Formula & Space group & Theory & N_4d(E$_{F}$) of Ag in states/(eV·Ag atom) & N_5d(E$_{F}$) of Hg in states/(eV·Hg atom) & N_5s(E$_{F}$) of Sn in states/(eV·Sn atom) & N_5p(E$_{F}$) of Sn in states/(eV·Sn atom) & N_5s(E$_{F}$) of Te in states/(eV·Te atom) & N_5p(E$_{F}$) of Te in states/(eV·Te atom) \\
\hline
Ag2HgSnTe4 & I-42m, No. 121 & r2SCAN+rVV10 & 0.006 & 0.001 & 0.00 & 0.00 & 0.00 & 0.014 \\